monoclinic Ga₂O₃, complex formed by substitutional Li on the Ga site and substitutional Cl on the O site (Li_Ga–Cl_O), charge +1, spin 1, on the Ga site with 4 O at a mean 1.84 Å and the O site with 3 Ga at a mean 1.91 Å, about Cs symmetry, nucleus: Li with 3 O at 1.78 to 1.84 Å and 1 Cl at 2.24 Å, part of the defect, 1.84 Å from the atom with the most spin by HSE06 => smallest-magnitude principal component of the ⁷Li HFC tensor -0.22 MHz, intermediate-magnitude principal component of the ⁷Li HFC tensor -5.38 MHz, largest-magnitude principal component of the ⁷Li HFC tensor -6.74 MHz
monoclinic HfO2 (P21/c), N on O's site next to interstitial Li, charge +1, spin 1/2, on the O site with 3 Hf at a mean 2.08 Å, about C1 symmetry, nucleus: Li with 4 O at 1.81 to 2.27 Å, 1 N at 2.11 Å and 3 Hf at 2.46 to 2.75 Å, part of the defect, 2.11 Å from the atom with the most spin by HSE06 (remark: this charge is never the stable one) => smallest-magnitude principal component of the ⁷Li HFC tensor -3.22 MHz, intermediate-magnitude principal component of the ⁷Li HFC tensor 3.46 MHz, largest-magnitude principal component of the ⁷Li HFC tensor -3.82 MHz
c-Si, complex formed by a Li interstitial defect and a Si vacancy (Liᵢ–Vac_Si), charge +1, spin 1, about C3v symmetry, nucleus: Li with 3 Si at 2.48 to 2.49 Å, part of the defect, 2.48 Å from the atom with the most spin by HSE06 => smallest-magnitude principal component of the ⁷Li HFC tensor 21.0 MHz, intermediate-magnitude principal component of the ⁷Li HFC tensor 29.3 MHz, largest-magnitude principal component of the ⁷Li HFC tensor 29.3 MHz